[r²SCAN] TaNb2As (No. 82): energy of formation = -0.47 eV/atom